Calculated properties

## Ba3Nb2VO9 [P-3m1], at T = 600 K
r2SCAN+U results
κ_L ∥ a (within one 100 nm grain): 2.9 W/m-K
grain-interior phonon thermal conductivity parallel to b at 100 nm grain size: 2.9 W/m-K
κ_L along c in a single 100 nm grain: 2.7 W/m-K

## Ho2Be2SiO7 [P-421m], at 300 K
r²SCAN results
κ_L ∥ a (within one 100 nm grain): 4.2 W/m-K
grain-interior phonon thermal conductivity parallel to b at 100 nm grain size: 4.2 W/m-K
κ_L along c in a single 100 nm grain: 3.5 W/m-K